CdTiBrCl5, nanosheet
functional: AM05
remark: doubtful: the cell and its end members may not have kept one structure
enthalpy of mixing from the two-dimensional end members CdTiCl6 and CdTiBr6 of the same structure type: -1.497 meV per atom